Computed values

Q: What does r2SCAN+D3(BJ)-ATM give for the (001) surface of YSc2N3 [Cmcm] (11.7 Å film)?
A: The surface energy is 1.32 J/m^2.